Relaxed structures from a DFT study of these cases:
- (2,4-dimethylpentadienyl)(ethylcyclopentadienyl)ruthenium adsorbed on a full inhibitor layer of acetic acid (bound by AcOH → C2H3O2* + ½ H2; 6.7 per nm²) on bare Cu(111)
- the reaction [C2H3O2]* + Ru(EtCp)(dmpd) → dmpd* + [C2H3O2]Ru(EtCp)* (Ru(EtCp)(dmpd) = (2,4-dimethylpentadienyl)(ethylcyclopentadienyl)ruthenium) at a full inhibitor layer of acetic acid (bound by AcOH → C2H3O2* + ½ H2; 6.7 per nm²) on bare Cu(111)
- (2,4-dimethylpentadienyl)(ethylcyclopentadienyl)ruthenium adsorbed on a full inhibitor layer of acetic acid (bound by AcOH → C2H3O2* + ½ H2; 6.7 per nm²), less one molecule per cell, on bare Cu(111)

They can include metastable forms and reference structures, such as a clean host or a free molecule. Learned potentials proposed many of the starting structures, and made any amorphous part.

A slab (C32Cu108H47O18Ru), relaxed in r2SCAN+rVV10 with the first 54 atoms held:
206
Lattice="13.0813 0 0 -6.5407 11.3288 0 0 0 30" pbc="T T F"
Cu 2.907 0 6
Cu 7.267 0 6
Cu 11.628 0 6
Cu 0.727 1.259 6
Cu 5.087 1.259 6
Cu 9.448 1.259 6
Cu -1.454 2.518 6
Cu 2.907 2.518 6
Cu 7.267 2.518 6
Cu 0.727 3.776 6
Cu 5.087 3.776 6
Cu 9.448 3.776 6
Cu -1.454 5.035 6
Cu 2.907 5.035 6
Cu 7.267 5.035 6
Cu -3.634 6.294 6
Cu 0.727 6.294 6
Cu 5.087 6.294 6
Cu -1.454 7.553 6
Cu 2.907 7.553 6
Cu 7.267 7.553 6
Cu -3.634 8.811 6
Cu 0.727 8.811 6
Cu 5.087 8.811 6
Cu -5.814 10.07 6
Cu -1.453 10.07 6
Cu 2.907 10.07 6
Cu 1.454 0 8.056
Cu 5.814 0 8.056
Cu 10.174 0 8.056
Cu -0.727 1.259 8.056
Cu 3.634 1.259 8.056
Cu 7.994 1.259 8.056
Cu 1.454 2.518 8.056
Cu 5.814 2.518 8.056
Cu 10.174 2.518 8.056
Cu -0.727 3.776 8.056
Cu 3.634 3.776 8.056
Cu 7.994 3.776 8.056
Cu -2.907 5.035 8.056
Cu 1.454 5.035 8.056
Cu 5.814 5.035 8.056
Cu -0.727 6.294 8.056
Cu 3.634 6.294 8.056
Cu 7.994 6.294 8.056
Cu -2.907 7.553 8.056
Cu 1.454 7.553 8.056
Cu 5.814 7.553 8.056
Cu -5.087 8.811 8.056
Cu -0.727 8.811 8.056
Cu 3.634 8.811 8.056
Cu -2.907 10.07 8.056
Cu 1.454 10.07 8.056
Cu 5.814 10.07 8.056
Cu 4.34 0.004 10.12
Cu 6.513 1.236 10.089
Cu 10.874 1.24 10.081
Cu 2.178 1.252 10.145
Cu 0.019 2.481 10.127
Cu 8.716 2.518 10.079
Cu 6.519 3.75 10.082
Cu 2.17 3.773 10.134
Cu 10.88 3.763 10.119
Cu -0.003 4.994 10.094
Cu 4.351 5.029 10.148
Cu 8.728 5.019 10.11
Cu -2.195 6.27 10.119
Cu 6.523 6.299 10.093
Cu -0.021 7.502 10.1
Cu 8.718 7.528 10.103
Cu -2.174 8.81 10.071
Cu 2.192 8.793 10.09
Cu 6.516 8.798 10.096
Cu 0 10.049 10.055
Cu 4.339 10.043 10.096
Cu -4.365 10.051 10.101
Cu 2.157 11.314 10.105
Cu 6.55 11.302 10.103
Cu 4.347 2.519 10.162
Cu 2.176 6.282 10.15
Cu 4.344 7.533 10.172
Cu 7.262 2.484 12.048
Cu 7.278 5.026 12.03
Cu 0.715 8.735 12.028
Cu 11.592 0.008 12.062
Cu 9.458 1.255 12.117
Cu 11.598 2.475 12.088
Cu -1.488 4.99 12.129
Cu 0.673 6.263 12.149
Cu -1.466 7.528 12.124
Cu 7.29 7.545 12.111
Cu -3.579 8.802 12.069
Cu 7.267 10.03 12.123
Cu -1.422 10.055 12.073
Cu 2.869 10.089 12.134
Cu -3.626 11.283 12.149
Cu 0.694 11.258 12.095
Cu 0.673 1.191 12.208
Cu 5.068 1.286 12.181
Cu 2.875 2.525 12.169
Cu 0.678 3.697 12.169
Cu 5.138 3.794 12.188
Cu 9.443 3.768 12.214
Cu 2.898 5.047 12.171
Cu 9.43 6.244 12.195
Cu 5.113 6.325 12.194
Cu 2.863 7.561 12.216
Cu 5.049 8.862 12.154
O 8.219 1.61 13.738
O 0.023 4.962 13.736
O -2.413 8.274 13.826
O -0.346 10.442 13.799
O 7.438 8.776 13.868
O 0.774 0.728 14.125
O 2.851 2.723 14.107
O 5.771 4.003 14.086
O 2.916 4.962 14.128
O 5.651 6.241 14.113
O 2.656 7.883 14.15
O 5.249 9.106 14.135
O 2.648 10.129 14.083
O -3.733 11.112 14.102
O 5.31 1.134 14.169
O 8.977 3.658 14.194
O -3.694 6.484 14.215
C 5.743 0.039 14.572
C 8.484 2.569 14.559
C -3.12 7.524 14.596
C 6.381 8.843 14.592
C 1.843 0.351 14.686
H 11.322 1.211 14.687
C 2.966 3.834 14.692
C 5.871 5.126 14.661
H -0.384 7.288 14.71
C 2.639 9.025 14.691
C 0.003 5.195 15.019
H 11.132 2.999 15.098
C 11.295 1.992 15.442
C 0.108 6.625 15.423
H 1.176 6.86 15.38
O -0.042 4.268 15.845
H 7.038 2.252 16.038
C 8.127 2.309 15.985
C -3.21 7.98 16.02
H -3.495 9.033 16.018
C -0.776 11.054 16.038
C 6.332 5.138 16.093
H 7.415 5.305 16.084
C 6.54 8.603 16.06
C 1.98 0.586 16.166
C 3.17 3.799 16.176
H -2.465 4.635 16.161
H 7.104 7.685 16.197
C 2.563 9.062 16.194
H -1.372 10.155 16.2
H 5.235 10.941 16.193
H 8.539 1.342 16.275
H 0.249 10.836 16.34
H 2.986 0.954 16.357
H 3.934 3.057 16.412
H -0.268 6.759 16.435
H 1.234 1.301 16.507
H 3.464 4.779 16.547
H -2.224 7.895 16.482
H 5.571 8.534 16.546
H 1.54 8.826 16.499
H 7.11 9.416 16.507
H 5.368 0.549 16.626
H 8.509 3.091 16.635
H 2.233 3.5 16.646
H 6.134 4.186 16.576
H 5.853 5.947 16.641
H -3.919 7.385 16.585
H 3.215 8.297 16.617
H 2.831 10.046 16.569
C 11.483 1.671 16.729
H -4.678 10.977 16.712
C 11.731 0.231 17.088
C -2.497 4.786 17.234
H -3.052 5.664 17.549
H 12.666 0.121 17.647
H 1.937 6.092 17.725
H 4.399 11.18 17.744
C 11.42 2.548 17.907
Ru -0.485 4.426 17.984
C 10.603 3.706 18.151
C 1.304 5.65 18.481
H 11.551 1.964 18.819
H -0.197 7.264 18.848
H 2.278 3.657 18.861
C 1.463 4.34 19.041
C 0.161 6.265 19.049
H 8.843 3.319 19.286
C 9.818 3.8 19.431
H 9.632 4.836 19.718
C 0.373 4.119 19.941
C -0.434 5.311 19.937
H 0.56 2.04 20.313
H 10.309 3.285 20.258
H -1.314 5.471 20.542
C 0.227 2.937 20.842
H -0.826 2.782 21.087
H 2.092 3.241 21.913
C 1.032 3.109 22.133
H 0.696 3.989 22.685
H 0.923 2.238 22.782
